DFT results

With r²SCAN, we obtain for the tetragonal Rh$_{5}$Pd (110) surface (#123) (t$_{film}$ = 5.7 Å) a computed electronic band gap of 0.00 eV. Calculations on the (10-11) surface of Fe3Ga2 (R-3m) (4.2 Å film) with r²SCAN yield a computed electronic band gap of 0.00 eV. Calculations on the (001) surface of NiAu8 (I4/mmm) (8.0 Å film) with r²SCAN yield a computed electronic band gap of 0.00 eV. Calculations on monoclinic Pd$_{7}$InSb$_{2}$As$_{2}$ (#12) with r2SCAN+D3(BJ)-ATM yield a computed electronic band gap of 0.00 eV.